Simulation summary

At the r2SCAN+rVV10 level, CoTeBr (P3m1, No. 156) shows an elastic stiffness constant C13 of 12.22 GPa, an elastic stiffness constant C33 of 26.89 GPa, an elastic stiffness constant C44 of 5.71 GPa and a Poisson's ratio ν_H in the Hill approximation of 0.281.
At the PBEsol level, Co3Ni2 (P4/mmm, No. 123) shows an elastic stiffness constant C13 of 184.6 GPa, an elastic stiffness constant C33 of 342.9 GPa, an elastic stiffness constant C44 of 169.7 GPa, a maximum local spin moment of 1.715 Bohr magnetons, a Poisson's ratio ν_H in the Hill approximation of 0.284 and a v_L (polycrystal) of 6.535 km/s.